Computed values

At the DFT-r2SCAN level, K2LiMnP2 (Ibam) shows an unscreened plasma frequency of 1.51 eV, a √⟨v_F²⟩ of 2.76 ×10⁵ m/s, an interconnect figure of merit ρλ of 65.4 ×10⁻¹⁶ Ω m², a lowest plasma frequency ω_p of 0.60 eV, a Drude plasma energy (maximum over directions) of 2.15 eV and a product of resistivity and electron mean free path along the most favourable axis of 33.1 ×10⁻¹⁶ Ω m².